Simulation summary

## CsHg2GaSe4 (space group I222), (100) surface, 13.3 Å film
SevenNet-0 (machine-learned potential) results
E_surf: 0.23 J m-2